monoclinic ZrO2 [#14], O-site C neighboring Zr-site Al (CO–AlZr), charge +2, at a 3-fold site of O, C1 symmetry, local vibrational mode: the highest of 2, mainly a stretch of O-C
functional: PBEsol at r2SCAN's lattice
remark: its lab check passed, but had no case like this
harmonic vibrational wavenumber: 1192 1/cm

α-cristobalite SiO2(101) with 4.9 single silanols per nm², band of the bend of OH bonded to Si (mixed with the Si-O stretch of OH bonded to Si; motion of the slab's own bonds; the lower in wavenumber of 2 such; one mode per cell) at the reacting site before the step O-SiMe3* + AlMe3 → O-AlMe2* + SiMe4 (earlier: SiMe3(NMe2) binds at O-H and loses NMe2 as HNMe2), 1.6 nm² cell
functional: PBEsol
remark: such values missed their lab check in r2SCAN+rVV10
ω_harm: 874 1/cm

pristine Ir(111) slab, band of the antisymmetric C-H stretch of CH3 bonded to N (2 modes per cell) at the reacting site before the step SiMe3* → SiMe2* + Me* (earlier: SiMe3(NMe2) dissociates at its bond to NMe2), cell covering 1.0 square nanometres
functional: rev-vdW-DF2
remark: such values missed their lab check in r2SCAN+rVV10
intensity-weighted band centre (harmonic): 2979 1/cm

OH-terminated amorphous InGaZnO4 (6.9 OH nm⁻²), band of the bend of OH bonded to Ga and In (the higher in wavenumber of 2 such; one mode per cell) at the reacting site before the step O-SiH3* + H2O → O-SiH2(OH)* + H2 (earlier: SiH3(NiPr2) binds at O-H and loses NiPr2 as HNiPr2), cell covering 1.2 square nanometres
functional: r2SCAN+rVV10
remark: such values missed their lab check in r2SCAN+rVV10; one small patch, and a learned potential made the glass
ω_harm: 1048 1/cm
harmonic frequency of the deuterated isotopologue (D replacing H): 775 1/cm

pristine Mo(110) slab, band of the in-plane vibration of H bonded to three Mo (mixed with the up-and-down vibration of H bonded to three Mo; the 2nd highest in wavenumber of 3 such; one mode per cell) at the reacting site after the step SiH3* → SiH2* + H* (earlier: SiH4 dissociates at its bond to H), cell covering 1.1 square nanometres
functional: r2SCAN+rVV10
remark: such values missed their lab check in r2SCAN+rVV10; the product may have lower forms
ω_harm: 852 1/cm
harmonic frequency of the deuterated isotopologue (D replacing H): 603 1/cm

pristine Ru(0001) slab, band of the antisymmetric deformation of CH3 bonded to O (2 modes per cell) at the reacting site before the step OMe* → O* + CH3* (earlier: OMe is adsorbed alone), cell covering 1.0 square nanometres
functional: rev-vdW-DF2
remark: such values missed their lab check in r2SCAN+rVV10
intensity-weighted band centre (harmonic): 1420 1/cm

bixbyite Sc2O3, interstitial H atom neighboring an O vacancy defect (H_i–Vac_O), charge 0, C1 symmetry, local vibrational mode: the highest of 2
functional: PBEsol at r2SCAN's lattice
remark: the H fills the vacancy
harmonic vibrational wavenumber: 1194 1/cm

hydroxylated α-Al2O3(0001), with 15.3 bridging OH per nm², band of the O-H stretch of hydrogen-bonded OH bonded to two Al (the higher in wavenumber of 2 such; one mode per cell) at the reacting site before the step O-SiMe3* + TiCl4 → O-TiCl3* + SiMe3Cl (earlier: SiMe3(NMe2) binds at O-H and loses NMe2 as HNMe2), 1.4 nm² cell
functional: r2SCAN+rVV10
remark: such values missed their lab check in r2SCAN+rVV10
ω_harm: 3861 1/cm
harmonic frequency of the deuterated isotopologue (D replacing H): 2809 1/cm

Si(110) covered with hydrogen except at the reacting site, band of the symmetric C-H stretch of CH3 bonded to Si (one mode per cell) at the reacting site after the step SiH3CH3(g) → SiH2CH3* + H* (at two bonded surface atoms (bare Ge and bare Ge)), cell covering 1.3 square nanometres
functional: PBEsol
remark: the product may have lower forms
ω_harm: 2952 1/cm

adsorbate-free (-111) face of monoclinic-phase HfO2, band of the antisymmetric Hf-O stretch of O bonded to four Hf (mixed with the antisymmetric Hf-O stretch of O bonded to three Hf; one mode per cell) at the reacting site after the step HfCl4 → HfCl3* + Cl*, cell covering 1.3 square nanometres
functional: PBEsol
remark: such values missed their lab check in r2SCAN+rVV10; the product may have lower forms; less sure, as it couples to atoms that were held
ω_harm: 448 1/cm

TiN(111), with a full layer of F in the places of the next N, band of the symmetric Ti-F stretch of F bonded to three Ti (mixed with the motion of the slab's own bonds; the lower in wavenumber of 2 such; 11 modes per cell), cell covering 0.9 square nanometres
functional: PBEsol
remark: such values missed their lab check in r2SCAN+rVV10; an idealized termination; less sure, as it couples to atoms that were held
intensity-weighted band centre (harmonic): 413 1/cm

hexagonal GaN, Ga-site Li neighboring Ga-site B (LiGa–BGa), charge -2, C1 symmetry, local vibrational mode: the 7th highest of 8 found about its light atoms, in a phonon gap
functional: r²SCAN
remark: its lab check passed, but had no case like this; further local modes may be missing
harmonic vibrational wavenumber: 466 1/cm
harmonic local-mode frequency with boron-10 substituted for the defect's boron-11 atom: 469 1/cm